DFT results

crystal; symmetry; functional; atomic volume [Å³ per atom]
C7H7NO2Se4; P21/c; r2SCAN+D3(BJ); 12.7